DFT results

At the r²SCAN level, RuCuAl₄ [P4/mmm] shows a length of lattice vector a of 4.113 angstrom and a lattice parameter c of 5.777 angstrom. According to vdW-DF-cx, Pb on the Ag site in ordered Sr₀.₇₅Ca₀.₂₅Ag [P4/mmm] (1-in-16 replacement) has a near-Fermi-level density of states (DOS, window half-width ≈ 0.4 eV) of 0.645 states/eV per atom. At the PBEsol level, a neutral Sc antisite on the Pd site in Sc₄PdAu₂Ga [R3̄m] (32-atom simulation cell, with respect to the elemental phases) shows an E_form of 2.40 eV. According to SevenNet-l3i5 (machine-learned potential), ZnInGe [P1̄] (remark: doubtful: it relaxed to a cell whose proportions differ from the given one's by over 8%) has a volume per atom of 21.1 Å^3/atom. According to HSE06, a neutral vacancy on the As sublattice (site 2 of 2) in In₂Al₅P₅As₂ [R3m] (supercell size: 42 atoms) has a calculated largest energy gap near the Fermi level of 0.699 eV, a calculated occupied-unoccupied gap of 0.000 eV, a net magnetic moment of the simulation cell (spin only) of 1 Bohr magnetons and a largest single-site spin moment (m_max) of 0.073 Bohr magnetons. At the PBEsol+DMFT level, BaRhGe₃ [I4mm] shows a maximum long-time d-shell magnetic moment in the paramagnetic phase of 0.043 Bohr magnetons, a largest instantaneous d-electron local moment of 1.140 Bohr magnetons and a quasiparticle mass renormalization of 1.032. According to TASK, a neutral vacancy on the Sn sublattice (6-fold site) in a sheet of Sn₂S₃ (supercell size: 30 atoms) (remark: doubtful) has an EA of 4.09 eV. At the r²SCAN+D3(BJ) level, a neutral O vacancy (site 8 of 8) in HfTi2VO8 [Cm] (36-atom cell) (remark: doubtful) shows a calculated largest energy gap near the Fermi level of 2.081 eV. According to PBEsol, K on the Ti site in anti-rutile Ti₂N (1-in-16 replacement) has a near-Fermi-level density of states (DOS, window half-width ≈ 0.4 eV) of 0.624 states/eV per atom. According to HSE06, a (100)-oriented Ag₂Zn₃Ga₂ surface [C2/m] (17.3 Å thick) (remark: doubtful: it includes the strain energy of another functional's geometry) has a surface energy of 0.88 J/m^2. Experiment gives undoped AgInO2 (R-3m) a band gap of 2.0 eV. At the HSE06 level, Ta on the Ag site in delafossite AgInO₂ [R3̄m] (1-in-7 replacement) shows a calculated largest energy gap near the Fermi level of 0.570 eV, a calculated occupied-unoccupied gap of 0.281 eV and a net magnetic moment of the simulation cell (spin only) of 2 Bohr magnetons. At the r²SCAN+D3(BJ)-ATM level, a (100)-oriented SrO₂ surface [Immm] (6.3 Å thick) shows a VBM depth below vacuum of 3.15 eV. At the HSE06 level, the (11-20) surface of EuCdPb [P63mc] (5.0 Å film) shows a largest single-site spin moment (m_max) of 6.983 Bohr magnetons. At the r²SCAN level, In₄Ga₃As₆Sb [R3m] shows a length of lattice vector a of 4.237 angstrom and a lattice parameter c of 72.77 angstrom. At the rVV10 level, an isolated sheet of SnTiNb₂S₈ [Cm] (2-layer stack) shows a near-Fermi-level density of states (DOS, window half-width ≈ 0.2 eV) of 0.433 states/eV per atom. At the PBEsol level, Al₂B₃P₄As [R3m] shows a calculated largest energy gap near the Fermi level of 0.220 eV and a calculated occupied-unoccupied gap of 0.220 eV. According to PET-OMAD-S (machine-learned potential), P on the As site (next to 6 Hf) in Hf₃ZrBi₂As₂ [P3m1] (1-in-8 replacement) has a ΔE_sub of -0.88 eV. At the HSE06 level, a neutral La antisite on the In site in SrLaIn [P6₃/mmc] (supercell size: 36 atoms) shows a calculated occupied-unoccupied gap of 0.000 eV. According to r²SCAN+rVV10, Mg on the Nb site in NbO [Pm3̄m] (1-in-12 replacement) has a ΔE_sub of 0.29 eV. According to r²SCAN, a (101) film of SrNi2Ga2 (about 12 Å thick (on the ordered crystal's own axes), with Al for the outermost Ga) has a near-Fermi-level density of states (DOS, window half-width ≈ 0.2 eV) of 0.513 states/eV per atom. According to LDA, As on the Si site in wurtzite-stannite MgCu₂SiS₄ (1-in-4 replacement) (remark: doubtful: it includes the strain energy of another functional's geometry) has a ΔE_sub of 2.66 eV. At the SevenNet-l3i5 (machine-learned potential) level, Cu₈Zn₄Al₇Ga [Fmm2] shows an enthalpy of formation of -0.17 eV atom⁻¹. According to HSE06, the (11-20) surface of Ga3AlPSb3 [P3m1] (4.2 Å film) has a calculated E_g of 2.13 eV. According to GAM, the (11-20) surface of Pd3Au2In2Sn [R3m] (8.8 Å film) (remark: doubtful: it includes the strain energy of another functional's geometry) has a surface energy of 0.63 J/m^2.